Ba5Pb4SbO15 [C2/m]; DFT-r2SCAN; V/N: 15.6 Å^3/atom
Ti₀.₂₅Cd₀.₇₅S [P6₃mc, #186], chemically disordered alloy; r2SCAN+rVV10; V/N: 24.6 Å^3/atom
Co0.733Rh0.267Ga [Pm-3m], random alloy; DFT-r2SCAN; V/N: 12.2 Å^3/atom
Ti₀.₁₁₉Sn₀.₈₈₁O₂ [P4₂/mnm, #136], chemically disordered alloy; DFT-r2SCAN; V/N: 11.9 Å^3/atom
Hf₆C₄As [Cmcm, #63]; DFT-r2SCAN; V/N: 14.5 Å^3/atom
YCuAgIn [F-43m]; DFT-r2SCAN; V/N: 19.6 Å^3/atom
Pa2CCl2 [R-3m]; r2SCAN+rVV10; V/N: 21.4 Å^3/atom
HgPb₂O₂I₂ [C2/m, #12]; r2SCAN+rVV10; V/N: 25.6 Å^3/atom